According to PET-MAD-S 1.6 (machine-learned potential), Mo₃VTe₅S₃ [Pm] (remark: doubtful: it includes the strain energy of another functional's geometry) has a heat of formation of -0.49 eV/atom.
According to DFT (PBE), the point defect Mn_Cu in chalcopyrite GaCuSe₂ (doped at 1 in 8, biaxially strained by -1.6% in the (001) plane) has a net spin magnetisation per cell of 4.073 Bohr magnetons and a maximum atom-resolved spin moment of 3.709 Bohr magnetons.
According to r2SCAN meta-GGA, Al₃YN₄ [Cmmm] has a K_0 of 230 GPa.
According to PBE+D3(BJ), SnZrS₄ [P2/m] (remark: without LO-TO splitting) has a maximum zone-center phonon frequency (no LO-TO splitting) of 328 1/cm.
At the DFT (PBEsol) level, the (100) surface of InAl2As2Sb [Imm2] (8.4 Å film) shows an ionization potential of 4.99 eV.
At the DFT (PBEsol) level, the (11-20) facet of AlBN₂ [R3m] (7.1 Å thick film) shows a γ_surf of 1.41 J/m2.
At the revPBE level, the (110) facet of AgMg [Pm-3m] (9.1 Å thick film) shows a γ_surf of 0.88 J/m2.
According to DFT (PBEsol), Pd12ZrGe2Si3 [P-6] (remark: doubtful: it includes the strain energy of another functional's geometry) has a heat of formation of -0.67 eV/atom.